We ran MS-B86bl on AlGaY₃N₅ (space group #107) and found that its volume is 13.2 Å³/atom.